DFT results

At the HSE06 level, In_P in the vicinity of the Al2O3/InP(001) (In-terminated) interface (1.1 Å into the InP from interface 2, the lower cation-terminated (001) face of InP against Al2O3, at a site bonded to 4 In) (remark: one site in one model; this method missed its lab check) shows an isotropic In-115 hyperfine coupling constant of the atom with the largest spin density, charge state -1 of 2.7 MHz.